{"compound": "methylated amorphous SiO₂ as a model for SiOCH, with 2.8 Si–CH₃ nm⁻² and 1.4 OH nm⁻²", "system": "HCOOH adsorbed, 1.45 nm² supercell", "method": "transition-state theory on HSE06-D3(BJ)//r2SCAN+rVV10", "remark": "not checked against measurements; one patch of a glass that a learned potential made; the slab may have a lower form", "Arrhenius activation energy of molecular desorption at 250 °C [eV]": 0.67, "log10[k_des,mol (s⁻¹)] at 150 °C": 8.6, "log10[k_des,mol (s⁻¹)] at 250 °C": 10.2, "log10[k_des,mol (s⁻¹)] at 350 °C": 11.2, "log10[k_des,mol (s⁻¹)] at 450 °C": 11.9}
{"compound": "amorphous Al₂O₃ surface with an OH density of 7.2 nm⁻²", "system": "MoO2Cl2 adsorbed on a full inhibitor layer of 1,2-ethanedithiol (bound by ethanedithiol + OH* → C2H5S2* + H2O; 2.7 per nm²), less one molecule per cell,, 1.11 nm² supercell", "method": "transition-state theory on rev-vdW-DF2//r2SCAN+rVV10", "remark": "not checked against measurements; one patch of a glass that a learned potential made; the slab has a lower form; with estimated vibrations", "Arrhenius activation energy of molecular desorption at 400 °C [eV]": 1.31, "log10[k_des,mol (s⁻¹)] at 250 °C": 6.1, "log10[k_des,mol (s⁻¹)] at 400 °C": 9.0, "log10[k_des,mol (s⁻¹)] at 550 °C": 10.7}
{"compound": "clean (110) facet of W", "system": "MoO2Cl2 adsorbed on a full inhibitor layer of (dimethylamino)trimethylsilane (bound by SiMe3(NMe2) → SiC5H14N* + ½ H2; 2.0 per nm²), less one molecule per cell,, 1.48 nm² supercell", "method": "transition-state theory on r2SCAN+rVV10", "remark": "not checked against measurements; the adsorbed precursor has a lower state, perhaps behind a barrier; with estimated vibrations", "Arrhenius activation energy of molecular desorption at 400 °C [eV]": 5.00, "log10 of the frequency factor for molecular desorption in s⁻¹ at 400 °C": 18.0, "log10[k_des,mol (s⁻¹)] at 250 °C": -30.2, "log10[k_des,mol (s⁻¹)] at 400 °C": -19.4, "log10[k_des,mol (s⁻¹)] at 550 °C": -12.6}
{"compound": "a-Si₃N₄ surface bearing 4.3 NH₂ groups and 4.3 NH groups per nm²", "system": "HfCl4 adsorbed on a full inhibitor layer of 1,2,4-triazole (bound by triazole + NH2* → C2H2N3* + NH3; 3.4 per nm²), 1.16 nm² supercell", "method": "transition-state theory on HSE06-D3(BJ)//r2SCAN+rVV10", "remark": "not checked against measurements; one patch of a glass that a learned potential made; the slab has a lower form; with estimated vibrations", "Arrhenius activation energy of molecular desorption at 250 °C [eV]": 1.59, "log10[k_des,mol (s⁻¹)] at 150 °C": -0.9, "log10[k_des,mol (s⁻¹)] at 250 °C": 2.7, "log10[k_des,mol (s⁻¹)] at 350 °C": 5.2}
{"compound": "clean (111) facet of Cu", "system": "SiH4 adsorbed, 0.88 nm² supercell", "method": "transition-state theory on r2SCAN+rVV10", "Arrhenius activation energy of molecular desorption at 250 °C [eV]": 0.58, "log10 of the frequency factor for molecular desorption in s⁻¹ at 250 °C": 15.6, "log10[k_des,mol (s⁻¹)] at 150 °C": 8.6, "log10[k_des,mol (s⁻¹)] at 250 °C": 10.0, "log10[k_des,mol (s⁻¹)] at 350 °C": 10.9, "log10[k_des,mol (s⁻¹)] at 450 °C": 11.5}
{"compound": "clean (0001) facet of Ru", "system": "bis(cyclopentadienyl)ruthenium adsorbed on a full inhibitor layer of aniline (bound by aniline → C6H6N* + ½ H2; 1.9 per nm²), less one molecule per cell,, 1.57 nm² supercell", "method": "transition-state theory on optB88-vdW//r2SCAN+rVV10", "remark": "not checked against measurements; with estimated vibrations", "Arrhenius activation energy of molecular desorption at 250 °C [eV]": 2.08, "log10[k_des,mol (s⁻¹)] at 150 °C": -7.5, "log10[k_des,mol (s⁻¹)] at 250 °C": -2.7, "log10[k_des,mol (s⁻¹)] at 350 °C": 0.5}
{"compound": "amorphous HfO₂ surface with an OH density of 6.7 nm⁻²", "system": "(cyclopentadienyl)tris(dimethylamido)hafnium adsorbed on a full inhibitor layer of hexafluoroacetylacetone (enol) (bound by Hhfac + OH* → C5HO2F6* + H2O; 2.5 per nm²), less one molecule per cell,, 1.19 nm² supercell", "method": "transition-state theory on r2SCAN+rVV10", "remark": "not checked against measurements; one patch of a glass that a learned potential made; the reference layer relaxed to a lower form; with estimated vibrations", "Arrhenius activation energy of molecular desorption at 250 °C [eV]": 0.91, "log10 of the frequency factor for molecular desorption in s⁻¹ at 250 °C": 19.1, "log10[k_des,mol (s⁻¹)] at 150 °C": 8.3, "log10[k_des,mol (s⁻¹)] at 250 °C": 10.4, "log10[k_des,mol (s⁻¹)] at 350 °C": 11.8}
{"compound": "clean (110) facet of Mo", "system": "MoCl5 adsorbed on a full inhibitor layer of 1,3-dimethylimidazol-2-ylidene (bound by IMe → C5H7N2* + ½ H2; 2.6 per nm²), less one molecule per cell,, 1.54 nm² supercell", "method": "transition-state theory on rev-vdW-DF2//r2SCAN+rVV10", "remark": "not checked against measurements; with estimated vibrations", "Arrhenius activation energy of molecular desorption at 400 °C [eV]": 5.13, "log10[k_des,mol (s⁻¹)] at 250 °C": -31.4, "log10[k_des,mol (s⁻¹)] at 400 °C": -20.3, "log10[k_des,mol (s⁻¹)] at 550 °C": -13.4}
{"compound": "TiN (100), bare", "system": "pivalic acid adsorbed, 1.16 nm² supercell", "method": "transition-state theory on rev-vdW-DF2//r2SCAN+rVV10", "remark": "not checked against measurements", "Arrhenius activation energy of molecular desorption at 250 °C [eV]": 1.10, "log10[k_des,mol (s⁻¹)] at 150 °C": 4.7, "log10[k_des,mol (s⁻¹)] at 250 °C": 7.2, "log10[k_des,mol (s⁻¹)] at 350 °C": 8.9, "log10[k_des,mol (s⁻¹)] at 450 °C": 10.1}